Computed values

melt-quenched amorphous InGaZnO4 (quench rate 3 K/ps), In atom (neighbours O at 2.06, 2.15, 2.17, 2.18, 2.42 and 2.50 Å; nearest metal In at 3.11 Å; 3.95 Å from the defect) at an O vacancy (charge +1; the missing O was bonded to 2 In, 1 Ga and 1 Zn; nearest metals Ga at 1.5 Å, Zn at 2.0 Å, In at 2.1 Å, In at 2.6 Å and Zn at 3.3 Å) by HSE06 on r²SCAN geometries (remark: not checked against measurements; a learned potential made the glass; this method's Ga and In couplings were 30 to 70% too small in two measured radicals; the isotropic part lacks core polarization; this form is never the stable one in HSE06) -> isotropic hyperfine constant A_iso of ¹¹⁵In 100 MHz, ¹¹⁵In hyperfine interaction along the principal axis of weakest coupling 95.0 MHz, principal value of A(¹¹⁵In) with the second-largest magnitude 96.0 MHz, principal value of A(¹¹⁵In) with the largest magnitude 107 MHz